compound & space group & system & theory & remark & result & experiment \\
\hline
monoclinic KHClI & Pm, #6 & - & PBEsol+D3(BJ) & - & effective mass of electrons 0.39 mₑ & - \\
triclinic Bi₃AsO₄F₄ & P1, #1 & - & HSE06+D3(BJ) & doubtful & directional harmonic mean hole mass ⟨1/m_h*⟩⁻¹ 1.203 mₑ & - \\
rhombohedral MgYInSiO₆ & R3, #146 & - & r2SCAN+rVV10 & - & ΔE_mix vs. R3̄ MgY₂SiO₆ and R3̄ MgIn₂SiO₆ 12.91 meV atom⁻¹ & - \\
rhombohedral RbRhTe₂ & R3̄m, #166 & cell parameters taken from KRhTe₂ & TM & - & calculated energy gap 0.6 eV & - \\
orthorhombic Sr₂Pt₂Al & Immm, #71 & - & DFT (PBEsol) & - & EPC constant λ 0.313; electron mean free path at 300 K 10.50 nm & - \\
orthorhombic Cd₂Be₂S₃Se & Pmm2, #25 & - & PET-OMat-S (machine-learned potential) & - & atomic volume 20 Å^3/atom & - \\
cubic Cs₂SrOsO₆ & Fm3̄m, #225 & - & SevenNet-l3i5+D3(BJ) (machine-learned potential) & - & bulk modulus 70 GPa & - \\
orthorhombic Y₂Au₂Al & Cmmm, #65 & - & PET-MAD-S 1.6 (machine-learned potential) & without LO-TO splitting & highest Γ-point phonon frequency 291 cm-1 & - \\
tetragonal SrCa₂AgN & P4/mmm, #123 & - & DFT (r2SCAN) & - & atomic volume 25 Å^3/atom & - \\
monoclinic LiBO₂ (lithium metaborate) & C2/c, #15 & - & r2SCAN+D3(BJ) & - & enthalpy of formation -2.5 eV/atom & LiBO2 (P21/c): formation enthalpy -1032.2 kJ/mol (298.15 K) \\
tetragonal ZnAlBO₄ & I4̄, #82 & ε_biax = +1.6% in the (001) plane & DFT (r2SCAN) & - & lattice constant a 4.570 Å; unit-cell edge length c 6.848 Å; ρ 3.882 g cm⁻³; average nearest-neighbor distance ⟨d_NN⟩ 1.594 Å; shortest bond length from Al to its first coordination sphere 1.775 Å; longest Al–X distance (X = first-shell neighbor) 1.775 Å & - \\
marcasite-type ruthenium dinitride & - & external pressure of 6 GPa & r2SCAN-L & - & atomic volume 9 Å^3/atom & - \\
tetragonal Rb₅KO₂Te & P4/mmm, #123 & - & mBEEF & doubtful & directional harmonic mean hole mass ⟨1/m_h*⟩⁻¹ 1.602 mₑ & - \\
orthorhombic BaCa₃Be₂N₄ & Amm2, #38 & - & hybrid DFT (HSE06) & - & ω_max(Γ) of the simulation cell 1258 cm-1; ΔE_mix vs. I4/mmm Ba₂BeN₂ and I4/mmm Ca₂BeN₂ 93.22 meV atom⁻¹ & - \\
rhombohedral Mg₆SeTe₅ & R3, #146 & ε_biax = +1% in the (101̄0) plane & PET-OMat-S (machine-learned potential) & - & atomic volume 33 Å^3/atom & - \\
cubic VMnAl₂ & F4̄3m, #216 & - & rSCAN & - & atomic volume 13 Å^3/atom & - \\
monoclinic FeCo₂In₃Ga & C2/m, #12 & - & DFT (PBEsol) & doubtful & density of states within about 0.4 eV of the Fermi energy 0.649 states/eV per atom; spin polarisation near the Fermi level -15.77 %; VRH shear modulus G 64.67 GPa; VRH Young's modulus 163.9 GPa; ω_max(Γ) of the simulation cell 283.0 cm-1; maximum atom-resolved spin moment 1.450 Bohr magnetons & - \\
HfNb2Pt & P42/mmc & - & DFT (r2SCAN) & - & density of states within about 0.2 eV of the Fermi energy 0.647 states/eV per atom & - \\
TiSiO4 & Cmmm & - & DFT (r2SCAN) & - & directional harmonic mean hole mass ⟨1/m_h*⟩⁻¹ 1.738 mₑ; VRH shear modulus G 160.9 GPa; VRH Young's modulus 402.6 GPa; isotropic Poisson ratio (VRH) 0.251; speed of sound (longitudinal, polycrystalline) 10.67 km s⁻¹ & - \\
Sn2SiGe5 & Cm & +3% biaxial strain in the (001) plane, other dimensions held & GFN1-xTB (tight binding) & - & softest optical mode frequency at q = 0 (negative if unstable) 43.57 cm-1 & - \\
TiRuPtAl & P4mm & - & DFT (r2SCAN) & - & enthalpy of formation -1.0 eV/atom & - \\
Y3GaO6 & Cmc21 & at 4 GPa & DFT (r2SCAN) & - & atomic volume 13 Å^3/atom & - \\
orthorhombic RbAu₂PS₄ & I222, #23 & - & HISS+SOC & - & shear sound speed (polycrystalline) 1.218 km s⁻¹; Debye temperature derived from elastic moduli 135.3 K & - \\
L10 NiFe & - & uniaxial strain ∥ [100]: +3% & hybrid DFT (HSE06) & without LO-TO splitting & highest Γ-point phonon frequency 249 cm-1 & - \\